DFT results

compound, symmetry, method, room-temperature resistivity [μΩ·cm]
Ta4N3, I4/mmm, r²SCAN, 30.8